Simulation summary

CaGeO3 in C2/c by r2SCAN → ρ 3.98 g/cm³, decomposition energy (negative if stable) 14 meV atom⁻¹, crystal binding energy relative to isolated atoms 5.42 eV atom⁻¹ [lab value: CaGeO3 (perovskite, Pnma): density 5.17 g/cm³]
Ti2Bi in I4/mmm by r2SCAN → ρ 7.83 g/cm³, decomposition energy (negative if stable) -29 meV atom⁻¹, crystal binding energy relative to isolated atoms 4.13 eV atom⁻¹, density of states at the Fermi energy 0.49 per eV per atom
Sr2TeBr2 in No. 164 by r2SCAN+rVV10 → ρ 4.40 g/cm³, decomposition energy (negative if stable) 29 meV atom⁻¹, crystal binding energy relative to isolated atoms 4.11 eV atom⁻¹
InNi2Y4Si4 in No. 12 by r2SCAN → ρ 5.55 g/cm³, decomposition energy (negative if stable) 3 meV atom⁻¹, crystal binding energy relative to isolated atoms 5.11 eV atom⁻¹, density of states at the Fermi energy 0.30 per eV per atom
TcMg3N4 in No. 31 by r2SCAN → ρ 3.70 g/cm³, decomposition energy (negative if stable) 4 meV atom⁻¹, crystal binding energy relative to isolated atoms 4.55 eV atom⁻¹, density of states at the Fermi energy 0.30 per eV per atom
Y2Ge in No. 63 by r2SCAN → ρ 5.21 g/cm³, decomposition energy (negative if stable) 77 meV atom⁻¹, crystal binding energy relative to isolated atoms 4.79 eV atom⁻¹, density of states at the Fermi energy 0.27 per eV per atom
cobalt distannide in No. 140 by OFR2 → ρ 9.22 g/cm³, density of states at the Fermi energy 0.49 per eV per atom
CuBaSi in No. 194 by rev-vdW-DF2 → ρ 5.09 g/cm³, decomposition energy (negative if stable) 43 meV atom⁻¹, density of states at the Fermi energy 0.74 per eV per atom
V2TiC3 in No. 12 by r2SCAN → ρ 5.55 g/cm³, decomposition energy (negative if stable) 44 meV atom⁻¹, crystal binding energy relative to isolated atoms 6.83 eV atom⁻¹, density of states at the Fermi energy 0.46 per eV per atom
Cu4Pr2CaP4 in No. 12 by r2SCAN → ρ 5.63 g/cm³, decomposition energy (negative if stable) 105 meV atom⁻¹, density of states at the Fermi energy 0.07 per eV per atom
gray selenium by r2SCAN+rVV10 → ρ 4.86 g/cm³, decomposition energy (negative if stable) 0 meV atom⁻¹, crystal binding energy relative to isolated atoms 2.69 eV atom⁻¹ [lab value: density 4.79 g/cm³ (metallic, 298 K), cohesive energy 227.2 kJ/mol (standard enthalpy of atomization)]
pyroxene LiGe2VO6 by r2SCAN → ρ 4.51 g/cm³, decomposition energy (negative if stable) 8 meV atom⁻¹, crystal binding energy relative to isolated atoms 5.22 eV atom⁻¹
Ti3HfC4 in No. 65 by r2SCAN → ρ 7.14 g/cm³, decomposition energy (negative if stable) 42 meV atom⁻¹, crystal binding energy relative to isolated atoms 7.32 eV atom⁻¹, density of states at the Fermi energy 0.13 per eV per atom
CrCaF5 in No. 15 by r2SCAN+U → ρ 3.14 g/cm³, decomposition energy (negative if stable) 7 meV atom⁻¹
BeCaSe2 in No. 43 by r2SCAN → ρ 3.87 g/cm³, decomposition energy (negative if stable) 162 meV atom⁻¹, crystal binding energy relative to isolated atoms 4.20 eV atom⁻¹
InAgZr6 in No. 200 by r2SCAN → ρ 7.33 g/cm³, decomposition energy (negative if stable) 31 meV atom⁻¹, crystal binding energy relative to isolated atoms 5.08 eV atom⁻¹, density of states at the Fermi energy 0.94 per eV per atom
AgPd4Pr in No. 216 by r2SCAN → ρ 10.28 g/cm³, decomposition energy (negative if stable) -3 meV atom⁻¹, density of states at the Fermi energy 0.78 per eV per atom
Zn6K2O7 in No. 136 by r2SCAN → ρ 4.98 g/cm³, decomposition energy (negative if stable) 5 meV atom⁻¹, crystal binding energy relative to isolated atoms 3.63 eV atom⁻¹
anti-Ruddlesden–Popper Ca4As2O in I4/mmm by r2SCAN+rVV10 → ρ 3.46 g/cm³, decomposition energy (negative if stable) -54 meV atom⁻¹, crystal binding energy relative to isolated atoms 4.53 eV atom⁻¹
orthorhombic bismuth(III) sulfide, no spin by r2SCAN+rVV10 → ρ 6.36 g/cm³, crystal binding energy relative to isolated atoms 3.28 eV atom⁻¹ [lab value: Bi2S3 (Pnma): cohesive energy 2.89 eV per atom (heats of formation); Bi2S3 (orthorhombic, Pnma): density 6.78 g/cm³ (298 K)]
GaTi2Si3 in No. 5 by r2SCAN → ρ 4.75 g/cm³, decomposition energy (negative if stable) 105 meV atom⁻¹, crystal binding energy relative to isolated atoms 4.81 eV atom⁻¹, density of states at the Fermi energy 0.47 per eV per atom
InMn7N2 in No. 123 by r2SCAN → ρ 6.68 g/cm³, decomposition energy (negative if stable) 1 meV atom⁻¹, crystal binding energy relative to isolated atoms 3.78 eV atom⁻¹, density of states at the Fermi energy 0.53 per eV per atom
CsSbSe2 in No. 14 by r2SCAN → ρ 4.64 g/cm³, decomposition energy (negative if stable) -18 meV atom⁻¹, crystal binding energy relative to isolated atoms 2.92 eV atom⁻¹ [lab value: density 4.92 g/cm³ (direct density measurement)]
TaTe5 in No. 63 by vdW-DF3-opt2 → ρ 7.46 g/cm³, decomposition energy (negative if stable) 52 meV atom⁻¹, density of states at the Fermi energy 0.49 per eV per atom